First-principles data

## Sm2US5 (Pnma)
r²SCAN results
root-mean-square displacement of Sm along one axis at 298 K: 0.084 Å
root-mean-square displacement of U along one axis at 298 K: 0.077 Å
root-mean-square displacement of S along one axis at 298 K: 0.087 Å

## Ag2 Ba1 S2 (P-3m1)
r²SCAN results
remark: without LO-TO splitting
highest Γ-point phonon frequency: 256 cm⁻¹